First-principles data

chromium adatom on a free-standing trigonal-prismatic (2H) MoS2 monolayer
functional: dielectric-dependent range-separated hybrid r2SCAN
remark: such values missed their lab check
(0/+) charge transition level above the VBM: 1.77 eV
donor ionization energy (0/+): 0.98 eV
CTL (+1/0) w.r.t. vacuum: -4.89 eV

clean (101) facet of anatase-phase TiO2, ordered monolayer of the carboxylic acid C9H18O2 (R-COOH → RCOO* + H*, R = octyl, H* on a surface anion), 2.58 molecules per nm², 1 per cell
functional: optB88-vdW on rev-vdW-DF2 geometries
remark: this kind of calculation missed its lab check; such changes were mostly too negative
coating-induced vacuum level shift without band bending: -1.34 eV

zinc- and silicon-codoped wurtzite GaN, with 12.5% and 12.5% of cation sites occupied, respectively, stress-free, one quasi-random Ga36Zn6Si6N48 cell, uniform polarization reversal through the layered hexagonal structure
functional: r2SCAN+rVV10
remark: not checked against measurements
energy barrier to polarisation reversal, ΔE_b: 464.6 meV per formula unit
energy difference between the reversed and initial states at fixed dopant positions: 1.1 meV per formula unit
half of the polarisation reversal 2P_s along the c-axis: 136.4 μC/cm²

the aqueous cleavage of the Si-O bond of Si(OSiH3)(OH)2-OSiH3 (a cluster model of SiO2) by HF, 2 further explicit waters, etchant at 1 mol/L, associative path
functional: PBE0-D3(BJ)/SMD//B3LYP-D4
remark: this method missed its lab check
G_rel of the reactant complex (RC) at 25 °C, with the infinitely separated reactants set to zero: 18.7 kJ/mol
G_rel of the 1st TS (Si–F formation with 2-fold H transfer, 25 °C, separated reactants as reference): 67.5 kJ/mol
ΔG for forming the first intermediate, an adduct, from the separate reactants at 25 °C: 49.9 kJ/mol
Gibbs free energy of the second intermediate (adduct) relative to the separated reactants at 25 °C: 45.8 kJ/mol
free energy at 25 °C of the third activated complex (cleavage of the Si-O bond) with the separated reactants taken as zero: 48.9 kJ/mol
Gibbs free energy of the product complex relative to the separated reactants at 25 °C: 12.3 kJ/mol

La-substituted wurtzite GaN (25% cation-site substitution), stress-free, one quasi-random Ga36La12N48 cell
functional: r2SCAN+rVV10
mean Bader net atomic charge on gallium: 1.61 e
mean Bader net atomic charge on lanthanum: 1.84 e
mean Bader net atomic charge on nitrogen: -1.67 e

a-In–Ga–Zn–O with cation ratio In:Ga:Zn = 2:1:2, In atom (bonded to 6 O; 3.85 Å from the defect) at an O vacancy holding one H (charge -1; as H on metal; the missing O was bonded to 2 Ga and 1 Zn; nearest metals Zn at 1.7 Å, Ga at 1.8 Å, Ga at 2.6 Å, Zn at 2.9 Å and In at 3.2 Å)
functional: DFT (r2SCAN)
remark: not checked against measurements; a learned potential made the glass; it may ionize in a larger cell; metals trap two of the electrons, and in HSE06 such forms are almost never as stable as charge +1; includes a lasting rearrangement of the glass; without the cell's charged background, about 0.2 eV higher per unit of positive charge; with the core hole its sign may differ
In 1s binding energy shift in the initial-state approximation, relative to the In mean in the pristine film: -0.22 eV
In 1s binding energy shift in the initial-state approximation, relative to the same atom without the defect: -0.06 eV

sphalerite ZnSe, point defect Ti_Zn
functional: r2SCAN with HSE06 band edges
remark: such peaks were too low in GaN; this method missed its lab check on levels
PL peak position for radiative hole capture by the 0 charge state: 1.17 eV

the Σ21 (4-21)[11-2] symmetric tilt grain boundary in bcc W
functional: DFT (PBEsol)
remark: the same calculation in r2SCAN missed its lab check
grain-boundary energy, γ_GB: 2.715 J/m²

a-In–Ga–Zn–O with cation ratio In:Ga:Zn = 1:1:4, O atom (neighbours Ga at 1.88 Å (which has 3 O), Zn at 1.95 Å (4 O), Zn at 2.01 Å (4 O), In at 2.39 Å (5 O); 2.67 Å from the defect) at an O vacancy holding one H (charge -1; as H on metal; the missing O was bonded to 1 In, 1 Ga and 1 Zn; nearest metals Ga at 2.0 Å, In at 2.1 Å, Zn at 2.4 Å, In at 3.2 Å and Zn at 3.5 Å)
functional: DFT (r2SCAN)
remark: such values missed their lab check; a learned potential made the glass; it may ionize in a larger cell; metals trap two of the electrons, and in HSE06 such forms are almost never as stable as charge +1
NQCC C_Q for ¹⁷O: -2.24 MHz
quadrupolar asymmetry parameter η_Q: 0.18

aq. reaction forming SiF(OH)2(ONH2) plus Si(OH)4 from NH2OH plus Si(OH)3(OSiF(OH)2), undissociated molecules at 1 mol/L in pure water, no explicit solvent
functional: PBE0-D3(BJ)/SMD//B3LYP-D4
remark: checked against only a few measurements
ΔG of reaction (25 °C): 19.2 kJ/mol

V_O defect in the interface region of SiO2 on Si(111), 2.5 Å into the amorphous SiO2 from interface 2, at a site bonded to 2 Si
functional: HISS
remark: one site in one model; a lower state of another sort isn't counted; the same calculation in HSE06 missed its lab check
spacing of the (q/q−1) and (q+1/q) charge transition levels, U_eff = ε(q/q−1) − ε(q+1/q), at q = +1: -3.43 eV

amorphous Si3N4 film surface with NH2 and NH site densities of 4.3 and 4.3 nm⁻², respectively, reaction N-H* + MoO2Cl2 → N-MoO2Cl* + HCl at a full inhibitor layer of HCOOH (bound by HCOOH + NH2* → CHO2* + NH3; 4.3 per nm²), 1.16 nm² cell
functional: rev-vdW-DF2//r2SCAN+rVV10
remark: not checked against measurements; its edge-sharing tetrahedra may be unusually reactive; one patch of a glass that a learned potential made; the slab has a lower form
adsorbed-product state energy with respect to the isolated reactants: -0.43 eV

GaAs(110) with an overlayer of HfO2, model's 8 Hf atoms bonded to seven O in the amorphous HfO2 in a stack
functional: PBEsol on HSE06 geometries
remark: atoms' shifts narrowly missed their lab check; one small model of the interface; the frozen core made Hf's shifts 21% too large in test molecules
average Hf 4f binding-energy shift in the initial-state approximation, referenced to the mean of the hafnium atoms inside the amorphous HfO2: 0.08 eV
lowest initial-state Hf 4f BE shift with respect to the average line position inside the a-HfO2: -0.09 eV
maximum Hf 4f binding-energy shift in the initial-state approximation, referenced to the mean in the amorphous HfO2 interior: 0.31 eV

amorphous SiO2 with 4.1 OH/nm², band of the symmetric Si-O stretch of OH bonded to Si (mixed with the Si-O stretch of OH bonded to Si; motion of the slab's own bonds; one mode per cell), 1.5 nm² cell
functional: DFT (PBEsol)
remark: not checked against measurements; one small patch, and a learned potential made the glass
integrated IR absorption intensity per cell, polarised along the surface normal: 12 km/mol

Si(100)-(2×1) with one OH and one H coadsorbed on each dimer in a non-alternating arrangement along the row, C atom (in a molecule with no bond to the surface; bonded to 3 H and C; one of 2 alike) of intact adsorbed iPrOH, coverage 0.85 per nm²
functional: HSE06 ΔSCF on r2SCAN+rVV10 geometries
remark: not checked against measurements
core-level C 1s binding-energy shift (relative to C bonded to 3 H and C in gaseous iPrOH): -1.36 eV

InGaZnO4 (amorphous), O atom (of a hydroxyl; neighbours Ga at 1.92 Å (which has 4 O), In at 2.22 Å (6 O); H at 0.975 Å; 0.97 Å from the defect) at interstitial H (charge -1; as a hydroxyl; nearest metals Ga at 2.4 Å, Zn at 2.7 Å, In at 2.7 Å, Ga at 2.9 Å and Ga at 3.0 Å)
functional: LAK ΔSCF on r2SCAN geometries
remark: a learned potential made the glass; metals trap two of the electrons, and in HSE06 such forms are almost never as stable as charge +1; includes a lasting rearrangement of the glass; without the cell's charged background, about 0.2 eV higher per unit of positive charge
O 1s core-level binding energy shift relative to the O average in the defect-free film: 1.66 eV

clean RuAl(110) slab, C atom (in C4H9S; bonded to 3 H and C) of reacted BuSH (split into C4H9S (on Ru) and H (on Ru)), coverage 1.00 per nm²
functional: r2SCAN+rVV10
remark: other products may be lower
length of the shortest carbon–hydrogen bond: 1.09 Å
longest C–H bond length: 1.10 Å
C–C bond length: 1.52 Å
height relative to the topmost heavy atom of the surface before adsorption: 3.6 Å

Cl–Se pair (neutral atoms, isolated), lowest electronic state found, head-on collision, by centre-of-mass energy
functional: scalar-relativistic Hartree-Fock
remark: not checked against measurements
classical turning point at 1000 eV: 0.522 Å
classical turning point at 3000 eV: 0.3465 Å

surface reaction IrCl(CO)3* + O* ⟶ IrCl(CO)2* + CO2* on the Ir(111) slab
functional: r2SCAN+rVV10//rev-vdW-DF2
remark: this method puts whole depositions too far uphill
reaction energy at infinite separation of the adsorbed species: 0.39 eV

(-111) surface of monoclinic HfO2, bare at first, after ligand exchange of 0.8 O per nm² at a ratio of 2 Br per O, 1.31 nm² cell
functional: r2SCAN+rVV10
mean Bader charge before modification of surface Hf bonded to 1 Br of the added atoms: 2.69 e
q_Hf from Bader analysis, averaged over surface Hf with 1 bonded added Br, after modification: 2.67 e
mean d(Hf–O) of intact back bonds, pre-modification, surface Hf receiving 1 added Br: 2.153 Å
avg. Hf-O back bond length, modified surface, intact bonds, surface Hf with 1 added Br: 2.138 Å

a single Mo adatom on Cu(111) with Bi in a quarter of its top layer
functional: r2SCAN+rVV10
remark: the adatom is metastable, as it's lower once it enters or rearranges the surface; functionals disagree on its spin; the added element's arrangement is assumed
ΔE for adatom–surface atom exchange: -1.421 eV

(100) surface of Si0.5Ge0.5 in the 2×1 reconstruction with one H at each end of every dimer, etch step (*Ge)(*GeH)(*Si)SiF + HF(g) + H2O(g) → (*Ge)(*GeH)SiF2 + *SiH + H2O(g) (HF breaking the Si-Si back bond, with H2O as the proton's relay), at the Si that starts bonded to F at 1.61, Si at 2.36, Ge at 2.40 and Ge at 2.46 Å, whose 2.36 Å bond breaks, 1.22 nm² cell
functional: HSE06-D3(BJ)//r2SCAN+rVV10
remark: r2SCAN+rVV10 missed its lab check on barriers; one random arrangement of the alloy
activation barrier relative to the adsorbed reactants: 1.29 eV
transition-state energy relative to the separated reactants: 0.45 eV
reverse barrier height measured from the adsorbed product state: 1.51 eV

gas-phase reaction cyclo[C(CH2CH3)CH2CH2CHCHCH] → cyclo[C(CH2)CH2CH2CHCHCH] + CH3
functional: ωB97M-V//PBE0-D3(BJ)
enthalpy of reaction at 298 K: 288.4 kJ/mol

second intermediate in the aqueous oxidation of the Ge-Sn bond of GeF3-SnH3 (a cluster model of GeSn) by peracetic acid, 3 further explicit waters, etchant at 1 mol/L, multistep oxidation; at this point: with the bond broken and nothing in its place
functional: B3LYP-D4/C-PCM
d(Ge–Sn) for the bond to the leaving group: 6.853 Å